Computed values

| compound | space group | system | method | remark | result |
|---|---|---|---|---|---|
| CoBe4Si (cobalt beryllium silicide) | F-43m | - | GGA-PBEsol | - | net magnetization 0.0 Bohr magnetons per atom |
| Ag3Zn2TaO6 (silver zinc tantalum oxide) | C2/m | - | HSE | - | theoretical smallest direct gap 2.64 eV; theoretical band gap in the presence of spin-orbit coupling 2.60 eV |
| K5Mn2O12 | P-1 | - | r²SCAN | - | G-modulus 11 GPa; E-modulus 28 GPa |
| YSc2O4 | Cmcm | - | r²SCAN | - | volumetric mass density 4.86 g cm⁻³; energy above the lowest-energy combination of other phases 32 meV per atom; cohesive energy 7.01 eV atom⁻¹; N(EF) 0.14 per eV per atom |
| La3Bi5O12 | I-43m | - | r²SCAN | - | mean atomic volume 18 Å³/atom |
| LaSb2Se | P4/nmm | - | r²SCAN+rVV10 | - | heat of formation -1.2 eV atom⁻¹ |
| Ge4Ir4O5 | P-1 | - | r²SCAN | the magnetic order is undecided | max. atomic moment 0.32 Bohr magnetons; volume magnetization μ0M 0.03 T; magnitude of the spin polarisation of the Fermi-level density of states 23 %; energy of the lowest non-ferromagnetic order relative to the ferromagnetic state 0.0 meV per magnetic atom |
| lithium selenogallate | Pmc21 | (010) surface | r²SCAN+rVV10 | - | surface energy σ 0.3 J/m2 |